At the transition-state theory on r2SCAN+rVV10 level, the reaction N-H* + MoCl5 → N-MoCl4* + HCl at a full inhibitor layer of acetic acid (bound by AcOH + NH2* → C2H3O2* + NH3; 4.3 per nm²) on amorphous Si₃N₄ with surface densities of 4.3 NH₂ and 4.3 NH per nm² (in-plane cell area 1.16 nm², pressure of the gas 10 Pa) (remark: not checked against measurements; a higher saddle may lie on the way; from a constrained structure, not a true saddle; its edge-sharing tetrahedra may be unusually reactive; one patch of a glass that a learned potential made; the slab has a lower form; with estimated vibrations) shows a kB T² d ln k/dT for the reaction from the adsorbed state at 400 °C of 0.44 eV, a log10 of the forward prefactor in s⁻¹ at 400 °C, with the adsorbed state as the initial state of 13.2, a decadic logarithm of the rate coefficient in s⁻¹ for reaction out of the adsorbed state at 400 °C of 9.9 and a lg of the reactive collision probability at the surface at 400 °C of -3.0.
At the r2SCAN on HSE06 geometries level, Zn on Ga's site next to interstitial H in InGaZnO4 (space group P2/m) (Ga and Zn ordered in rows, charge +1, spin 1/2, about C1 symmetry) shows an integrated spin density summed over all Ga sites of -0.01 electrons, an integrated spin density summed over all H sites of 0.00 electrons, an integrated spin density summed over all In sites of -0.01 electrons, an integrated spin density summed over all O sites of 0.93 electrons and an integrated spin density summed over all Zn sites of 0.09 electrons.
At the TASK on r2SCAN geometries level, SnO₂:W (P42/mnm, 3.12% of Sn sites, [W] = 8.6×10²⁰ cm⁻³) (periodic dopants in charge state q = 0, undoped lattice parameters from r2SCAN, w/o SOC) (remark: not checked against measurements; dopant states pin the Fermi level, so the carrier count is an estimate) shows an electron Fermi energy (EF − Ec) from the unperturbed host band structure at the same carrier concentration of 0.786 eV and a DOS at the Fermi level in the rigid-band approximation (undoped host, same electron density) of 1.2e+21 per eV per cm³.
At the transition-state theory on r2SCAN+rVV10 level, a lone copper adatom at a B step on Cu(111) whose edge has silicon in every second site (remark: this method missed its lab check on barriers; the added element's arrangement is assumed; the prefactor is assumed, and may be tenfold off) shows an exchange rate per path for step descent at 25 °C of 1.5e+09 s⁻¹, an exchange rate per path for step descent at 100 °C of 6.6e+09 s⁻¹, an exchange rate per path for step descent at 250 °C of 3.5e+10 s⁻¹ and an exchange rate per path for step descent at 400 °C of 8.8e+10 s⁻¹.
According to harmonic transition-state theory on rev-vdW-DF2, the reaction CH3CH2CH2* → CH3CHCH2* + H* on Al-terminated RuAl(100) (remark: this method missed its lab check on barriers) has a log10 k_fwd (s⁻¹) at 200 °C of 3.0, a log10 k_fwd (s⁻¹) at 300 °C of 4.8, a log10 k_fwd (s⁻¹) at 400 °C of 6.0 and a log10 of the backward rate constant in site⁻¹ s⁻¹ at 300 °C and unit coverages of 8.0.
According to RPBE at r2SCAN's lattice, the Cᵢ defect in zinc blende SiGe (an ordered alloy, charge 0, C2v symmetry, local vibrational mode: the 3rd highest of 3, mostly of atoms other than the defect's C) has a harmonic frequency calculated in the 64-atom host supercell with one k-point of 476 cm^-1.
At the ωB97M-V//ωB97X-D3(BJ) level, the gas-phase dissociative electron attachment e⁻ + Al(vinyl)Cl2 → AlCl2 + C2H3⁻ (remark: not checked against measurements) shows a thermodynamic energy threshold E_thr at 0 K of 3.30 eV.
According to rev-vdW-DF2 on r2SCAN+rVV10 geometries, the reaction Si-O + H2O → Si-OH + H-O of one molecule with one Si-O bond in organosilicate glass (SiCOH) with two methyl groups to three Si (modelled as Si27C18O45H54) (mean over 3 typical bonds) (remark: the same calculation in r2SCAN+rVV10 missed its lab check on reaction energies; the glass is a bond-switching model) has a reaction energy relative to the gas-phase molecule and the pristine glass (negative = exothermic) of 0.05 eV.
According to ωB97M-V/SMD//B3LYP-D4, the aqueous cleavage of the Sn-O bond of Sn(OH)3-OIn(OH)2(H2O) (a cluster model of an oxide of In, Ga, Zn or Sn, such as IGZO or ITO) by oxalic acid (3 further explicit waters, etchant at 1 mol/L, a path on which the metal first binds the new group) (remark: this method missed its lab check; the metal has fewer neighbors than in many solids, so may react far more easily than its film; the metal may hold too few waters; ωB97M-V's barriers on metals are below measured ones; forms with a further bridge, which can be much lower, were left out) has an electronic part (gas phase) of the Gibbs activation barrier at 25 °C of 40.2 kJ/mol, a continuum solvation contribution to ΔG‡ at 25 °C of 22.3 kJ/mol, a ZPE correction to the activation free energy at 25 °C of 4.2 kJ/mol, a thermal enthalpy component of the free energy barrier at 25 °C of 0.2 kJ/mol and an entropy correction (-TΔS) to the Gibbs activation energy at 25 °C of -1.1 kJ/mol.
At the RPBE//rev-vdW-DF2 level, Si(CH₃)(OH) adsorbed on the Mo (110) facet (remark: the same calculation in rev-vdW-DF2 missed its lab check) shows an energy of formation from CH₄(g), SiH₄(g), H₂O(g) and H₂(g) of -1.06 eV.
At the rev-vdW-DF2 level, dissociation of adsorbed SiBrI₂ into SiBrI* and I* on Si-terminated t-WSi₂(112) (tetragonal) (remark: this method missed its lab check) shows an activation barrier relative to the adsorbed reactant of 0.02 eV.
According to r2SCAN+rVV10, the etch step (*Si)2(*SiH)Si(NH2) + HF(g) + H2O(g) → (*Si)2SiF(NH2) + *SiH2 + H2O(g) (HF breaking the Si-Si dimer bond, with H2O as the proton's relay) on Si(100)-(2×1), with one NH2 and one H on each dimer, and every NH2 on the same side of the row (1.18 nm² cell) (remark: its k-points omit Γ, so the gap may be too wide) has a lowest unoccupied energy level of the slab relative to vacuum after the reaction step and removal of any gaseous product of -2.92 eV.
According to RPBE//rev-vdW-DF2, AlH(CH₃)(a) → AlH(a) + CH₃(a) at the Al-terminated Al₃Ta(110) surface has an activation barrier relative to the adsorbed reactant of 0.90 eV.
At the r2SCAN (VASP) level, Al-site As at the (111) ISF in cubic Al (space group #225) (remark: not checked against measurements) shows an E_seg at the site nearest the fault plane, negative for binding of -0.104 eV.
At the LAK + Landauer transport level, the (415̄2) twin boundary of HCP Ru (remark: the same calculation in r2SCAN missed its lab check) shows a resistance–area product (RA) of 0.714 fΩ m², an average reflection probability R of 52.0 % and an area-normalised Landauer conductance, G/A of 0.7273 ×10¹⁵ S/m².
At the DFT-r2SCAN level, V(O)-mediated Cl(O) diffusion in θ-Al₂O₃ (space group #12) (path: the lowest for long-range travel along one line, charge +3) (remark: not checked against measurements) shows a lowest principal value of the elastic dipole difference, saddle point minus orientation-averaged ground state (positive = expansive) of -13.2 eV, an intermediate principal value of the saddle-point elastic dipole tensor relative to the orientation-averaged ground state (positive = expansive) of 7.3 eV and a largest principal value of the saddle-point elastic dipole tensor relative to the orientationally averaged ground-state dipole tensor (positive for lattice expansion) of 15.0 eV.
According to r2SCAN with HSE06 band edges, Mo on Ga's site in GaAl7N8 (space group Cm) (an ordered alloy) (remark: such peaks were too low in GaN) has a vertical emission energy for radiative electron capture by the +2 state of 2.86 eV.
According to ωB97M-V//ωB97X-D3(BJ), gaseous MoF5Cl (name: chloropentafluoromolybdenum) has a Cl(3p) character of the hole left by vertical ionisation of 85 %, a F(2p) character of the hole left by vertical ionisation of 11 % and a hole-orbital RMS radius (vertical ionisation) of 1.4 angstrom.
According to ωB97M-V//ωB97X-D3(BJ), the gas-phase dissociation Si(CH2SiMe3)Cl3⁺ → SiCl3⁺ + CH2SiMe3 (remark: not checked against measurements) has a dissociation energy (T = 0 K) of 2.44 eV.
At the DFT-r2SCAN level, Co on Zn's site at the coherent twin boundary on (111) in ZnSe (space group F-43m) (a rotation twin, charge 0) (remark: not checked against measurements) shows an E_seg at the site nearest the fault plane, negative for binding of 0.016 eV, a segregation energy at the lowest-energy site near the fault (negative = bound) of 0.000 eV and a change in fault energy per 1% of sites, estimated for a dilute random solid solution of 0.2 mJ/m².
According to RPBE, Ag at the Cu(111)/TiN(111) coincidence interface with N-terminated TiN (A = 0.66 nm² per solute, coincidence lattice of 4:3 surface meshes, azimuthal rotation 30°, TiN strained by -2.4% and -2.4%) (remark: not checked against measurements; an idealized interface, with no sites tried inside the TiN) has a minimum segregation energy over all sites, relative to a substitutional site in bulk Cu (negative if bound) of -0.06 eV.
At the rev-vdW-DF2 level, Ti(N(CH3)2)2(NH2)Cl2 adsorbed on N/Ti-terminated TiN(100) shows an adsorbate net charge from Bader charge analysis of -1.07 e, a work function change upon adsorption at one adsorbate per 1.34 nm² of 1.12 eV and a highest unscaled harmonic adsorbate frequency ω_max of 3452 cm^-1.
At the transition-state theory on optB88-vdW//r2SCAN+rVV10 (no better than guessing on published processes) level, the initial uptake of (2,4-dimethylpentadienyl)(ethylcyclopentadienyl)ruthenium after the inhibitor (dimethylamino)trimethylsilane (100 Pa; a full layer wherever it stays) on bare Cu(111) versus methylated amorphous SiO2 (a model of SiOCH), with 2.8 Si-CH3 and 1.4 OH per nm² (precursor at 10 Pa) (remark: r2SCAN+rVV10 missed its lab check on sticking probabilities; first steps on ideal surfaces, not a film's selectivity; one patch of a glass that a learned potential made; the slab may have a lower form; this approach missed its lab check on selectivity; uptake on Cu(111) may be too high; uptake on SiOCH is rough) shows a log10 uptake rate on Cu(111) minus log10 uptake rate on SiOCH at 150 °C of 10.6, a log10 uptake rate on Cu(111) minus log10 uptake rate on SiOCH at 250 °C of 7.9 and a log10 uptake rate on Cu(111) minus log10 uptake rate on SiOCH at 350 °C of 6.4.
At the r2SCAN+rVV10 level, a substrate-free Hf₀.₅Zr₀.₅O₂ film with a thickness of 2 cation layers, cut parallel to the (001) plane of the polar Pca21 crystal (polar axis along c, alternating Hf and Zr planes, 1 OH⁻ adsorbed on the positive surface and 1 H⁺ on the negative surface per 26 Å² cell) (remark: not checked against measurements) shows a parent-crystal ΔE vs. bulk monoclinic (P21/c) of 39.3 meV per cation.
According to r2SCAN+rVV10//rev-vdW-DF2, the dissociation step *CCHCHC(O)CHC → *CHCHC + *CCHCO on the (111) facet of Rh (remark: not checked against measurements; the slab's lower magnetic state isn't used) has an energy of reaction with all species adsorbed separately of 0.06 eV.
According to HSE06 ΔSCF, an O atom (bonded to 3 Al at 1.74 to 1.93 Å; 2.8 Å from the defect's centre; 3.5 Å into the amorphous Al2O3 from the interface) at an O vacancy (charge 0; 5.4 Å into the amorphous Al2O3 from the interface) in a stack of amorphous Al₂O₃ layer on beta-Ga₂O₃(2̄01) (remark: atoms' shifts narrowly missed their lab check; one small model of the interface; the glass has partly ordered) has a XPS binding-energy shift of O 1s from the same atom's defect-free value of -0.28 eV.
At the DFT-HSE06 level, H interstitial near the amorphous ZrO₂/amorphous SiO₂ interface (4.6 Å inside a-ZrO₂ from interface 1, coordinated by 1 O (q = +1) or 3 Zr (q = -1)) (remark: one site in one model; its depth differs with its charge; this method missed its lab check) shows a (+1/-1) charge transition level above the a-ZrO₂ VBM of 3.96 eV, a thermodynamic transition level (+1/-1), energy below the conduction band minimum of amorphous ZrO₂ of 1.10 eV, a (+1/-1) charge transition level above the a-SiO₂ VBM of 4.66 eV and a thermodynamic transition level (+1/-1), energy below the conduction band minimum of amorphous SiO₂ of 2.81 eV.
According to harmonic transition-state theory on optB88-vdW//rev-vdW-DF2, the reaction CH2C(O)O* → CHC(O)O* + H* on Ir(211) (remark: the same calculation in rev-vdW-DF2 missed its lab check on barriers) has a log10 k_fwd (s⁻¹) at 200 °C of 7.0, a log10 k_fwd (s⁻¹) at 300 °C of 8.2, a log10 k_fwd (s⁻¹) at 400 °C of 9.1 and a log10 of the backward rate constant in site⁻¹ s⁻¹ at 300 °C and unit coverages of 6.8.
According to RPBE-D3//r2SCAN+rVV10, HCl on H-terminated Ge(111), all top-layer Ge dangling bonds capped by H (molecular adsorbate, areal density 0.80 nm⁻²) (remark: not checked against measurements) has an adsorbate binding energy Eb (more negative = stronger binding) of -0.15 eV.
At the r2SCAN with semicore states level, an In atom (bonded to 6 O at 2.14 to 2.29 Å) in a-In-Zn-O (cation ratio In:Zn = 5:1) (non-defective cell, melt-quench realization 1) (remark: such values missed their lab check, which had only other elements; a learned potential made the glass) shows a ¹¹⁵In quadrupole coupling C_Q (eQV_zz/h) of 241 MHz.
At the ωB97M-V//ωB97X-D3(BJ) level, the gas-phase reaction MoO2Br2 + cyclo[OSiH2OSiH2] → MoO2(OSiH2OSiH2Br)Br (second reactant: a molecular model of a siloxane ring of two Si; surface modeled: silica) (remark: not checked against measurements) shows a heat of reaction ΔH at 298 K of -115.8 kJ/mol, a reaction Gibbs energy ΔrG at 100 °C and 1 bar of -58.7 kJ/mol, a reaction Gibbs energy ΔrG at 200 °C and 1 bar of -41.9 kJ/mol, a reaction Gibbs energy ΔrG at 300 °C and 1 bar of -25.1 kJ/mol and a reaction Gibbs energy ΔrG at 400 °C and 1 bar of -8.3 kJ/mol.
According to r2SCAN+rVV10, As-doped wurtzite Al₀.₇₅Sc₀.₂₅N (2.08% anion substitution) (fully relaxed, single Al₃₆Sc₁₂N₄₇As SQS, single domain) (remark: not checked against measurements) has a C11 of 324 GPa, a C12 of 148 GPa, a C13 of 124 GPa, a C33 of 252 GPa and a C44 of 103 GPa.